[r²SCAN] N on O's site with added F near the interface of amorphous SiO2 on amorphous InGaZnO4 (model 2), 1.5 Å into the amorphous InGaZnO4 from interface 1 (remark: one site in one model; includes a wider rearrangement of the stack; an unsure charge correction; its depth differs with its charge; not checked against measurements): EB, positive when bound, relative to interstitial F 7.0 Å deep in amorphous InGaZnO4, EF = E_VBM of amorphous InGaZnO4 = 1.22 eV, binding energy (positive if bound) relative to interstitial F 7.0 Å into the amorphous InGaZnO4, Fermi level at mid-gap of amorphous InGaZnO4 = 1.22 eV